Task: estimate the r²SCAN result for LaSiF7 (space group P21/c, No. 14).
Answer: nearest neighbours (Si–F) 1.69 Å and nearest neighbours (La–F) 2.34 Å